Task: estimate the r2SCAN meta-GGA result for tetragonal Ce3PdIn11 (P4/mmm, #123).
Answer: formation energy from the elements -0.55 eV/atom

Q: What does r2SCAN meta-GGA give for shandite-type Rh3In2S2?
A: The 4d-projected electron count per Rh site in the occupied bands is 8.2, the band center ε_4d − E_F of occupied Rh states is -2.54 eV, the 5s-projected electron count per In site in the occupied bands is 1.2, the band center ε_5s − E_F of occupied In states is -5.56 eV, the 5p-projected electron count per In site in the occupied bands is 1.7 and the band center ε_5p − E_F of occupied In states is -3.48 eV.

Q: What does r2SCAN+rVV10 give for C12H11N3O (P21)?
A: The 2p-projected electron count per C site in the occupied bands is 2.8, the band center ε_2p − E_VBM of occupied C states is -4.99 eV, the 1s-projected electron count per H site in the occupied bands is 0.6, the band center ε_1s − E_VBM of occupied H states is -6.25 eV, the 2p-projected electron count per O site in the occupied bands is 4.5 and the band center ε_2p − E_VBM of occupied O states is -3.50 eV.

Q: What does r2SCAN meta-GGA give for orthorhombic PrScS3 (Pnma, #62)?
A: The formation energy from the elements is -2.32 eV/atom.

Q: What does r2SCAN meta-GGA give for Ca3MoO6 (P21/c)?
A: The K/μ is 1.93, the longitudinal sound velocity v_L is 7.37 km s⁻¹, the transverse sound velocity is 4.08 km s⁻¹, the mean sound velocity v_m is 4.54 km s⁻¹, the Debye temperature is 578 K and the minimum lattice thermal conductivity κ_min is 1.6 W m-1 K-1.

Task: estimate the r2SCAN meta-GGA result for orthorhombic CsZnRuF6 (Imma, #74).
Answer: energy above hull (E_hull) 25 meV atom⁻¹, cohesive energy 3.95 eV/atom and ρ_calc 4.75 g cm⁻³

Task: estimate the r2SCAN meta-GGA result for CeCo9Ge4 (I4/mcm).
Answer: volume per atom 13.2 Å^3/atom

Task: estimate the r2SCAN meta-GGA result for monoclinic BaAu2Zn3 (C2/m, #12).
Answer: average Bader charge of Ba 1.31 e, average Bader charge of Au -1.04 e and average Bader charge of Zn 0.26 e